Calculated properties

Task: estimate the LDA result for a neutral vacancy on the yttrium sublattice (next to 3 Ge, 2 Se and 1 Te) in Y6Ge3Se2Te [C2/m, monoclinic] (36 atoms per supercell).
Answer: mean density of states in a window of roughly ±0.4 eV centred on EF 0.376 states/eV per atom

Q: What does HSEsol give for Y3As2Bi [P-3m1, trigonal]?
A: The mean density of states in a window of roughly ±0.4 eV centred on EF is 0.139 states/eV per atom.

Q: What does PBEsol give for tungsten monophosphide [P-6m2, hexagonal]?
A: The mean density of states in a window of roughly ±0.4 eV centred on EF is 0.387 states/eV per atom, the Hill shear modulus is 150.7 GPa, the aggregate Young's modulus Y (VRH) is 378.8 GPa, the stiffness matrix element C11 is 391.5 GPa, the stiffness matrix element C12 is 147.4 GPa and the stiffness matrix element C13 is 188.4 GPa.

Q: What does r²SCAN give for a platinum atom occupying a cobalt lattice site (6-fold site) in Nb3Mn2Co7 [C2/m, monoclinic] (1 in every 21 substituted)?
A: The mean density of states in a window of roughly ±0.4 eV centred on EF is 0.997 states/eV per atom, the electron spin polarization in an energy window around EF is -19.21 %, the total magnetic moment per cell is 43.98 μ_B and the largest atomic spin magnetic moment is 3.128 μ_B.

Q: What does HSE06 give for PtCuAl [P-3m1]?
A: The mean density of states in a window of roughly ±0.4 eV centred on EF is 0.279 states/eV per atom.

Q: What does r²SCAN give for BaPd4BiP2 [P4/mmm]?
A: The mean density of states in a window of roughly ±0.4 eV centred on EF is 0.583 states/eV per atom.

Q: What does r²SCAN give for a neutral native gold interstitial in Ba2SrAu [P4/mmm, tetragonal] (32 atoms per supercell)?
A: The mean density of states in a window of roughly ±0.4 eV centred on EF is 0.927 states/eV per atom.

Q: What does HSE06 give for HfVPd3Te10 [P1, triclinic]?
A: The mean density of states in a window of roughly ±0.4 eV centred on EF is 0.322 states/eV per atom, the electron spin polarization in an energy window around EF is 2.87 % and the largest atomic spin magnetic moment is 1.701 μ_B.

Q: What does HSE06 give for an oxygen atom occupying a nitrogen lattice site (site 5 of 5) in Ga7AlN5P3 [P3m1, trigonal] (1 in every 15 substituted)?
A: The mean density of states in a window of roughly ±0.4 eV centred on EF is 0.045 states/eV per atom.

Task: estimate the r²SCAN result for a neutral vacancy on the silicon sublattice (4-fold site) in SrCuSi3 [I4mm, tetragonal] (25 atoms per supercell).
Answer: mean density of states in a window of roughly ±0.4 eV centred on EF 0.262 states/eV per atom

Task: estimate the LDA result for Ti5O2 [C2/c, monoclinic].
Answer: mean density of states in a window of roughly ±0.4 eV centred on EF 0.685 states/eV per atom

Task: estimate the PBEsol result for Zr4Co3RuSi4 [P-1] (remark: doubtful: it relaxed to a cell whose proportions differ from the given one's by over 8%).
Answer: mean density of states in a window of roughly ±0.4 eV centred on EF 0.595 states/eV per atom, Hill shear modulus 110.2 GPa, aggregate Young's modulus Y (VRH) 277.3 GPa, highest zone-center phonon frequency of the computed cell 421.2 1/cm, ZrCoSi–ZrRuSi mixing energy (Cmcm endmembers as reference) 1.056 meV per atom and Poisson's ratio (Voigt–Reuss–Hill average) 0.258

Q: What does TM give for L21 MnCo2Al?
A: The mean density of states in a window of roughly ±0.4 eV centred on EF is 0.658 states/eV per atom, the electron spin polarization in an energy window around EF is 63.58 % and the largest atomic spin magnetic moment is 2.635 μ_B.

Q: What does MS-B86bl give for a neutral H interstitial in Zr3NbC4 [Cmmm] (32-atom cell)?
A: The mean density of states in a window of roughly ±0.4 eV centred on EF is 0.244 states/eV per atom.

Task: estimate the PBEsol result for Ge substituting for Ga (5-fold site) in Ca2Zn4Ga3Al [C222] (1 in 9).
Answer: mean density of states in a window of roughly ±0.4 eV centred on EF 0.309 states/eV per atom

Q: What does BEEF-vdW give for Sc6AsP2Sb3 [C2/m]?
A: The mean density of states in a window of roughly ±0.4 eV centred on EF is 0.239 states/eV per atom.

Q: What does PBEsol give for a zinc atom occupying an aluminum lattice site in Ni7Al [Fm-3m, cubic] (1 in every 4 substituted)?
A: The mean density of states in a window of roughly ±0.4 eV centred on EF is 1.285 states/eV per atom, the electron spin polarization in an energy window around EF is -38.59 %, the total magnetic moment per cell is 11.06 μ_B and the largest atomic spin magnetic moment is 0.467 μ_B.

Task: estimate the HISS result for a neutral sulfur-on-selenium antisite (site 5 of 6) in TaSn3S2Se6 [P3m1, trigonal] (36 atoms per supercell).
Answer: mean density of states in a window of roughly ±0.4 eV centred on EF 0.166 states/eV per atom

Task: estimate the r²SCAN result for Pt2Ge [P31m, trigonal].
Answer: mean density of states in a window of roughly ±0.4 eV centred on EF 0.228 states/eV per atom

Q: What does HSE12s give for a neutral vacancy on the copper sublattice (site 9 of 10) in AgCu19 [P-1, triclinic] (40 atoms per supercell)?
A: The mean density of states in a window of roughly ±0.4 eV centred on EF is 0.220 states/eV per atom.

Q: What does r²SCAN+SOC give for MgLa2Pt3Sn4 [P-4m2]?
A: The mean density of states in a window of roughly ±0.4 eV centred on EF is 0.377 states/eV per atom.

Task: estimate the r²SCAN result for Ba4SnP [P4/mmm, tetragonal].
Answer: mean density of states in a window of roughly ±0.4 eV centred on EF 0.498 states/eV per atom

Q: What does PBEsol give for a tin atom occupying an aluminum lattice site (4-fold site) in La2ScPt4Al3 [C222, orthorhombic] (1 in every 9 substituted)?
A: The mean density of states in a window of roughly ±0.4 eV centred on EF is 0.720 states/eV per atom.

Q: What does PBEsol give for MgCu2SbS4 [I-42m]?
A: The mean density of states in a window of roughly ±0.4 eV centred on EF is 0.319 states/eV per atom.

Q: What does AM05 give for TaWB2 [Pm, monoclinic]?
A: The mean density of states in a window of roughly ±0.4 eV centred on EF is 0.332 states/eV per atom.

Q: What does vdW-DF3-opt1 give for a lead atom occupying a gallium lattice site in Rh2Ga2Ge [P-3m1, trigonal] (1 in every 12 substituted)?
A: The mean density of states in a window of roughly ±0.4 eV centred on EF is 0.481 states/eV per atom.

Task: estimate the r²SCAN+SOC result for a neutral vacancy on the silicon sublattice (site 2 of 6) in Si6CGe5 [Pm, monoclinic] (24 atoms per supercell).
Answer: mean density of states in a window of roughly ±0.4 eV centred on EF 0.165 states/eV per atom

Task: estimate the HSE06 result for a magnesium atom occupying a calcium lattice site in BaSrCaFeO6 [F-43m, cubic] (1 in every 4 substituted).
Answer: mean density of states in a window of roughly ±0.4 eV centred on EF 0.217 states/eV per atom, electron spin polarization in an energy window around EF -78.19 %, total magnetic moment per cell 16 μ_B and largest atomic spin magnetic moment 2.670 μ_B

Task: estimate the HSEsol result for a neutral vacancy on the nitrogen sublattice in La2NiN2 [I4/mmm, tetragonal] (25 atoms per supercell).
Answer: mean density of states in a window of roughly ±0.4 eV centred on EF 0.175 states/eV per atom

Q: What does PBEsol give for a neutral vacancy on the zinc sublattice (next to 3 Sn) in ordered Ba0.5Sr0.5ZnSi0.5Sn0.5 [P3m1, trigonal] (24 atoms per supercell)?
A: The mean density of states in a window of roughly ±0.4 eV centred on EF is 0.345 states/eV per atom.

Task: estimate the r²SCAN+D3(BJ) result for La2SiGe [P21/m].
Answer: mean density of states in a window of roughly ±0.4 eV centred on EF 0.745 states/eV per atom

Task: estimate the r²SCAN+D3(BJ) result for a silicon atom occupying a molybdenum lattice site in cubic BaMoO3 (1 in every 8 substituted).
Answer: mean density of states in a window of roughly ±0.4 eV centred on EF 0.356 states/eV per atom